Compound & System & Method & Remark & Result \\
\hline
amorphous Si₂N₂O substrate exposing 1.7 NH₂, 3.4 OH and 3.4 NH sites per square nanometer & reaction O-H* + Hf(MeCp)2Me(OMe) → O-Hf(MeCp)2(OMe)* + CH4 (Hf(MeCp)2Me(OMe) = methoxo(methyl)bis(methylcyclopentadienyl)hafnium), slab cell with a surface area of 1.18 nm² & r2SCAN+rVV10 & one patch of a glass that a learned potential made; the slab has a lower form & Bader partial charge on the reacting H atom in the transition-state structure 0.55 e; Bader partial charge on the reacting Hf atom in the transition-state structure 2.33 e; Bader partial charge on the reacting C atom in the transition-state structure -0.48 e \\
hydroxylated monoclinic ZrO2(-111), with 4.5 bridging OH per nm², carrying the product of O-H* + MoCp2H2 → O-MoH2(C5H5)* + CpH & H2 adsorbed, slab cell with a surface area of 1.33 nm² & ωB97M-V//r2SCAN+rVV10 & not checked against measurements & E_ads of the molecule (negative = bound) -0.19 eV \\
unpassivated a-HfO₂ slab without adsorbates & reaction Ru(EtCp)2 → Ru(EtCp)* + EtCp* (Ru(EtCp)2 = bis(ethylcyclopentadienyl)ruthenium), A = 1.19 nm², P = 10 Pa & transition-state theory on optB88-vdW//r2SCAN+rVV10 & r2SCAN+rVV10 missed its lab check on sticking probabilities; a lower path may exist; one patch of a glass that a learned potential made & log10 of the rate constant of the reverse reaction in s⁻¹ at 250 °C -2.6 \\
bare TiN(100) & reaction Mo(CO)6 → Mo(CO)5* + CO* at a full inhibitor layer of butanoic acid (bound by nPrCOOH → C4H7O2* + ½ H2; 5.6 per nm²), 1.78 nm² cell, gas at 10 Pa & transition-state theory on r2SCAN+rVV10 & not checked against measurements; from a constrained structure, not a true saddle; its electronic state is in doubt; with estimated vibrations & Arrhenius activation energy for reaction from the adsorbed state (250 °C) 4.53 eV; decadic logarithm of the rate coefficient in s⁻¹ for reaction out of the adsorbed state at 250 °C -33.0; base-10 logarithm of the reactive sticking coefficient, 250 °C -45.9 \\
clean (111) facet of Cu & reaction [C6H6N]* + NiCp2 → C5H5* + [C6H6N]Ni(C5H5) (NiCp2 = bis(cyclopentadienyl)nickel) at a full inhibitor layer of aniline (bound by aniline → C6H6N* + ½ H2; 5.4 per nm²), less one molecule per cell,, slab cell with a surface area of 1.48 nm² & optB88-vdW//r2SCAN+rVV10 & not checked against measurements; a higher saddle may lie on the way; a lower path may exist; an inhibitor lifts off the surface, over an unknown barrier; from a constrained structure, not a true saddle & energy of the transition state with respect to the separated reactants 2.50 eV; activation barrier from the adsorbed state 3.23 eV \\
bare Mo(110) & reaction C4H10N* + H2 → BuNH2 + H* at a full inhibitor layer of butylamine (bound by BuNH2 → C4H10N* + ½ H2; 5.9 per nm²), 1.54 nm² cell, gas at 10 Pa & transition-state theory on rev-vdW-DF2//r2SCAN+rVV10 & r2SCAN+rVV10 missed its lab check on layers' densities and losses; a barrierless path may exist; a higher saddle may lie on the way & log10 of the rate constant of the reverse reaction in s⁻¹ at 250 °C 9.0; base-10 logarithm of the reactive sticking coefficient, 250 °C -5.9 \\
amorphous Si3N4 with 4.3 F and 4.3 NH per nm² & reaction Hf(OtBu)4 → Hf(OtBu)3* + OtBu* (opening one of the surface's Si-N bonds; Hf(OtBu)4 = tetrakis(tert-butoxo)hafnium), 1.16 nm² cell & r2SCAN+rVV10 & not checked against measurements; its edge-sharing tetrahedra may be unusually reactive; one patch of a glass that a learned potential made; the slab has a lower form & adsorbed-product state energy with respect to the isolated reactants -1.01 eV \\
bare NiAl(110) slab & reaction Ru(tmm)(CO)3 → C7H5O3Ru* + H* (by C-H scission; Ru(tmm)(CO)3 = tricarbonyl(trimethylenemethane)ruthenium), slab cell with a surface area of 0.92 nm² & rev-vdW-DF2//r2SCAN+rVV10 & not checked against measurements & adsorbed-product state energy with respect to the isolated reactants (with annealing of the surface) -0.85 eV \\
Si₀.₅Ge₀.₅(100) with OH on each dimer's Si and H on its Ge, on alternate sides of the row & HfCl4 adsorbed, slab cell with a surface area of 1.22 nm² & ωB97M-V//r2SCAN+rVV10 & not checked against measurements; one random arrangement of the alloy & E_ads of the molecule (negative = bound) -1.35 eV \\
clean (0001) facet of Co & reaction CoCp(CO)2 → Co(CO)2* + C5H5* (CoCp(CO)2 = dicarbonyl(cyclopentadienyl)cobalt), slab cell with a surface area of 0.84 nm² & r2SCAN+rVV10 & a structure isn't fully relaxed; an unconfirmed saddle; other bonds change too & smallest of the 5 scissile cobalt–carbon bond distances at the transition state 2.87 Å; longest of the 5 scissile Co–C bond lengths in the TS geometry 4.87 Å; lower bound on the saddle-point imaginary frequency 25 cm-1 \\
bare W(110) & tetrakis(dimethylamido)hafnium adsorbed on a full inhibitor layer of (3-aminopropyl)triethoxysilane (bound by APTES → SiC7H18NO2* + C2H5O*; 1.3 per nm²), less one molecule per cell,, 1.48 nm² cell & r2SCAN+rVV10 & not checked against measurements; the inhibitors move aside, over an unknown barrier & E_ads of the molecule (negative = bound) -2.53 eV \\
wurtzite CoO(0001) with 5.7 bridging OH per nm² (a model of cobalt's native oxide) & reaction O-H* + MoO2Cl2 → O-MoO2Cl* + HCl at a full inhibitor layer of butylphosphonic acid (bound by BuPO3H2 → PC4H10O3* + H*; 2.8 per nm²), less one molecule per cell,, 1.40 nm² cell, gas at 10 Pa & transition-state theory on optB88-vdW//r2SCAN+rVV10 & not checked against measurements; this method nearly closes the oxide's gap; with estimated vibrations & Arrhenius activation energy for reaction from the adsorbed state (400 °C) 0.73 eV; decadic logarithm of the rate coefficient in s⁻¹ for reaction out of the adsorbed state at 400 °C 7.0; log10 of the rate constant of the reverse reaction in s⁻¹ at 400 °C 11.3; base-10 logarithm of the reactive sticking coefficient, 400 °C 0.0 \\
amorphous Al2O3 with 7.2 OH per nm² & reaction O-[C3H9Si]* + MoO2(acac)2 → O-MoO(acac)2(O[C3H9Si])* (MoO2(acac)2 = bis(acetylacetonato)dioxomolybdenum) at a full inhibitor layer of (dimethylamino)trimethylsilane (bound by SiMe3(NMe2) + H* → SiC3H9* + C2H7N; 2.7 per nm²), 1.11 nm² cell, gas at 10 Pa & transition-state theory on optB88-vdW//r2SCAN+rVV10 & not checked against measurements; one patch of a glass that a learned potential made; the product can fall back, so it assumes a further step that takes 1 s; the slab has a lower form; with estimated vibrations & lg(r_net / s⁻¹) per site, competing pathways excluded, T = 150 °C -18.0; lg(r_net / s⁻¹) per site, competing pathways excluded, T = 250 °C -18.0; lg(r_net / s⁻¹) per site, competing pathways excluded, T = 350 °C -17.9 \\
native oxide of molybdenum, modeled as amorphous MoO₃ with 4.1 OH per nm² & reaction O-H* + Ru(tmm)(CO)3 → O-Ru(CO)3(tmm·H)* (Ru(tmm)(CO)3 = tricarbonyl(trimethylenemethane)ruthenium) at a full inhibitor layer of bis(dimethylamino)dimethylsilane (bound by SiMe2(NMe2)2 + H* → SiC4H12N* + C2H7N; 2.0 per nm²), less one molecule per cell,, slab cell with a surface area of 1.46 nm² & r2SCAN+rVV10 & not checked against measurements; one patch of a glass that a learned potential made & adsorbed-product state energy with respect to the isolated reactants -1.39 eV \\
clean CoSi₂(111) surface with Si-Co-Si trilayer termination & reaction [C6H5N]H* + HfCl4 → [C6H5N]HfCl3* + HCl at a full inhibitor layer of aniline (bound by aniline → C6H6N* + H*; 3.6 per nm²), A = 1.10 nm², P = 10 Pa & transition-state theory on rev-vdW-DF2//r2SCAN+rVV10 & not checked against measurements; from a constrained structure, not a true saddle; other bonds change too; the true top may be higher; with estimated vibrations & lg(r_net / s⁻¹) per site, competing pathways excluded, T = 150 °C -14.0; lg(r_net / s⁻¹) per site, competing pathways excluded, T = 250 °C -11.3; lg(r_net / s⁻¹) per site, competing pathways excluded, T = 350 °C -9.5 \\
amorphous SiO2 with 4.1 OH per nm² & bis(hexafluoroacetylacetonato)copper adsorbed on a full inhibitor layer of (dimethylamino)trimethylsilane (bound by SiMe3(NMe2) + H* → SiC3H9* + C2H7N; 2.8 per nm²), 1.45 nm² cell, gas at 10 Pa & transition-state theory on HSE06-D3(BJ)//r2SCAN+rVV10 & not checked against measurements; crowded by its periodic images; one patch of a glass that a learned potential made; the slab has a lower form; with estimated vibrations & log10 of the equilibrium site occupancy (fraction of sites) by the intact molecule at 250 °C, neglecting reactions -8.4 \\
clean (0001) facet of Ru & reaction [C3H3N2]* + Ru(tmm)(CO)3 → [C3H3N2]Ru(tmm)(CO)2* + CO (Ru(tmm)(CO)3 = tricarbonyl(trimethylenemethane)ruthenium) at a full inhibitor layer of imidazole (bound by imidazole → C3H3N2* + ½ H2; 4.4 per nm²), slab cell with a surface area of 1.57 nm² & optB88-vdW//r2SCAN+rVV10 & not checked against measurements; the separated products may be too high & overall energy change of reaction from isolated reactants to isolated products 0.13 eV \\
Si(100)-(2×1) surface with one OH and one H per dimer and all OH groups aligned on one side of the row & reaction Si-H* + Ru(tmm)(CO)3 → Si-Ru(CO)3(tmm·H)* (Ru(tmm)(CO)3 = tricarbonyl(trimethylenemethane)ruthenium) at a full inhibitor layer of (dimethylamino)trimethylsilane (bound by SiMe3(NMe2) + H* → SiC3H9* + C2H7N; 3.4 per nm²), less one molecule per cell,, A = 1.18 nm², P = 10 Pa & transition-state theory on HSE06-D3(BJ)//r2SCAN+rVV10 & not checked against measurements; the product can fall back, so it assumes a further step that takes 1 s; with estimated vibrations & lg(r_net / s⁻¹) per site, competing pathways excluded, T = 150 °C -28.4; lg(r_net / s⁻¹) per site, competing pathways excluded, T = 250 °C -24.0; lg(r_net / s⁻¹) per site, competing pathways excluded, T = 350 °C -22.4 \\
OH-terminated wurtzite ZnO(0001) with a bridging hydroxyl density of 5.6 nm⁻² & reaction O-H* + Hf(NMe2)4 → O-Hf(NMe2)3* + HNMe2 (Hf(NMe2)4 = tetrakis(dimethylamido)hafnium) at a full inhibitor layer of aniline (bound by aniline + OH* → C6H6N* + H2O; 4.9 per nm²), slab cell with a surface area of 1.44 nm² & r2SCAN+rVV10 & not checked against measurements; from a constrained structure, not a true saddle; the polar slab has an unscreened field & energy of the transition state with respect to the separated reactants 5.80 eV; activation barrier from the adsorbed state 6.49 eV; ΔETS = ETS(with inhibitor) − ETS(without inhibitor), best site on each surface 8.82 eV \\
clean (111) facet of Rh & reaction MoCl5 → MoCl4* + Cl* at a full inhibitor layer of (dimethylamino)trimethylsilane (bound by SiMe3(NMe2) → SiC5H14N* + ½ H2; 2.0 per nm²), slab cell with a surface area of 0.99 nm² & r2SCAN+rVV10 & an unconfirmed saddle; r2SCAN+rVV10's magnetism here may be an artefact; the inhibitors move aside, over an unknown barrier & reacting Mo–Cl bond distance at the saddle point 3.09 Å; reacting Mo–Rh bond distance at the saddle point 2.31 Å; reacting Cl–Rh bond distance at the saddle point 2.37 Å \\
AlN(0001), with NH2 on three in four of the top Al atoms and NH3 on the rest, carrying the product of Mo(PhEt)2 → Mo(PhEt)* + PhEt & H2 adsorbed, 1.00 nm² cell & rev-vdW-DF2//r2SCAN+rVV10 & not checked against measurements; its electronic state is in doubt; the polar slab has an unscreened field; the precursor's own reaction is doubtful & E_ads of the molecule (negative = bound) -0.08 eV \\
bare Ta(110) & reaction HfCl4 → HfCl3* + Cl* at a full inhibitor layer of aniline (bound by aniline → C6H6N* + ½ H2; 2.4 per nm²), less one molecule per cell,, 1.23 nm² cell, gas at 10 Pa & transition-state theory on r2SCAN+rVV10 & not checked against measurements; the product can fall back, so it assumes a further step that takes 1 s; with estimated vibrations & lg(r_net / s⁻¹) per site, competing pathways excluded, T = 150 °C -5.4; lg(r_net / s⁻¹) per site, competing pathways excluded, T = 250 °C -4.2; lg(r_net / s⁻¹) per site, competing pathways excluded, T = 350 °C -3.4 \\
Si0.5Ge0.5(100), with OH on each dimer's Si and H on its Ge, on alternate sides of the row versus amorphous HfO2 with 6.7 OH per nm² & initial uptake of tetrakis(dimethylamido)hafnium with no inhibitor, precursor at 10 Pa & transition-state theory on rev-vdW-DF2//r2SCAN+rVV10 (no better than guessing on published processes) & this method missed its lab check on sticking probabilities; first steps on ideal surfaces, not a film's selectivity; one patch of a glass that a learned potential made; this approach missed its lab check on selectivity; uptake on hydroxylated SiGe may be too high & log10 relative uptake rate of the hydroxylated SiGe surface with respect to HfO₂ at 150 °C 0.0; log10 relative uptake rate of the hydroxylated SiGe surface with respect to HfO₂ at 250 °C 0.0; log10 relative uptake rate of the hydroxylated SiGe surface with respect to HfO₂ at 350 °C 0.2 \\
amorphous WO₃ with 4.1 OH/nm² (native-oxide model for W) after O-H* + MoO₂Br₂ → O-MoO₂Br* + HBr & H2 adsorbed, slab cell with a surface area of 1.46 nm² & rev-vdW-DF2//r2SCAN+rVV10 & not checked against measurements; one patch of a glass that a learned potential made & E_ads of the molecule (negative = bound) -0.11 eV \\